Computed values

At the GGA-PBE level, YFe2BGe (Cmcm) shows a magnetization M of 0.43 μ_B/atom.
At the GGA-PBE level, a two-dimensional structure of vanadium disulfide (+3% uniaxial strain in its plane, at right angles to a shortest lattice vector) shows a magnetization M of 0.30 μ_B/atom.
According to HSEsol, LiMnPO4 (Pnma) (remark: not the ground state) has a magnetization M of 0.71 μ_B/atom.
At the LDA level, MnZnTiO4 (Imma) (+1.5% uniaxial strain along [001], other dimensions held) shows a magnetization M of 0.70 μ_B/atom.
At the LDA level, hexagonal TiReTe4 (P-6m2, #187) (at 2 GPa) shows a magnetization M of 0.00 μ_B/atom.
According to GGA-PBEsol, NiBi2SnO6 (R3) has a magnetization M of 0.20 μ_B/atom.
At the GGA-PBEsol level, orthorhombic CoPtNi (Imm2, #44) shows a magnetization M of 0.94 μ_B/atom.
At the HSE06 level, a two-dimensional structure of VCrBr6 shows a magnetization M of 0.62 μ_B/atom.
According to LDA, tetragonal Li2FeTe2 (P-4m2, #115) (-0.5% biaxial strain in the (001) plane) (remark: not the ground state) has a magnetization M of 0.79 μ_B/atom.
At the GGA-PBEsol level, L10 MnGa (+1.5% biaxial strain in the (001) plane) shows a magnetization M of 1.20 μ_B/atom.
At the PBE+U level, Gd6Pt13Ge4 (Im-3m) shows a magnetization M of 1.85 μ_B/atom.
At the vdW-DF-cx level, rhombohedral AgCu2Co2 (R3m, #160) shows a magnetization M of 0.65 μ_B/atom.
At the r²SCAN level, vanadium dioxide(B) (-3% uniaxial strain along [100]) shows a magnetization M of 0.33 μ_B/atom.
At the LDA level, orthorhombic Mn5FeGe2 (Amm2, #38) (+3% shear strain between [100] and [010]) shows a magnetization M of 1.17 μ_B/atom.
According to GGA-PBE, tetragonal Ti2CrAg2 (I4/mmm, #139) (at 7.5 GPa) has a magnetization M of 0.76 μ_B/atom.
At the WC level, orthorhombic MnFe2Pd4Ni5 (Pmm2, #25) (+2.4% biaxial strain in the (100) plane) shows a magnetization M of 1.17 μ_B/atom.
At the LDA level, rhombohedral FeAlO3 (R32, #155) (at 2 GPa) shows a magnetization M of 0.00 μ_B/atom. When FeAlO3 (orthorhombic, Pna21) at ambient pressure is measured, the saturation moment per atom is 0.08 μB (powder, approximate, spontaneous magnetization per Fe).
At the WC level, orthorhombic MnCoPtNi (Imma, #74) shows a magnetization M of 1.22 μ_B/atom.
At the GGA-PBEsol level, Sr2CuTeO6 (I4/m) (+2.4% biaxial strain in the (001) plane) shows a magnetization M of 0.10 μ_B/atom.
According to LDA, rhombohedral SbNiO3 (R3c, #161) (remark: not the ground state) has a magnetization M of 0.32 μ_B/atom.
At the GGA-PBE level, karelianite (vanadium sesquioxide) (+1% uniaxial strain along [1-100]) shows a magnetization M of 0.00 μ_B/atom.
According to SCAN, CdMnTe2 (Cm) has a magnetization M of 0.00 μ_B/atom.
At the GGA-PBE level, orthorhombic iron vanadate (F222, #22) shows a magnetization M of 0.00 μ_B/atom.
At the HSE06 level, orthorhombic iron antimonate (Cmmm, #65) (+2.4% uniaxial strain along [010], other dimensions held) shows a magnetization M of 0.00 μ_B/atom.
According to HSE06, trigonal vanadium diselenide (P-3m1, #164) (remark: not the ground state; doubtful) has a magnetization M of 0.37 μ_B/atom.
At the GGA-PBE level, hexagonal Fe5Si3 (P6_3/mcm, #193) shows a magnetization M of 0.92 μ_B/atom. In the lab, it shows a saturation moment per atom of 0.606 μB (D8_8 (Mn5Si3 type), 0 K).
At the GGA-PBE level, tetragonal RuNiCo3 (I4mm, #107) (on the lattice of RuNiAl3) shows a magnetization M of 1.57 μ_B/atom.
At the GGA-PBE level, orthorhombic RuIr2NbO8 (Cmm2, #35) (+1.6% uniaxial strain along [001], other dimensions held) shows a magnetization M of 0.06 μ_B/atom.
At the GGA-PBE level, orthorhombic ordered FeAs0.5Sb0.5 (Amm2, #38) shows a magnetization M of 0.52 μ_B/atom.
According to GGA-PBE, orthorhombic Mn5Au4Cu (Imma, #74) has a magnetization M of 0.44 μ_B/atom.
According to WC, rhombohedral CoCu3 (R-3m, #166) has a magnetization M of 0.40 μ_B/atom.
According to GGA-PBE, LiMoP2O8 (P21/c) (-1.5% uniaxial strain along [100]) has a magnetization M of 0.08 μ_B/atom.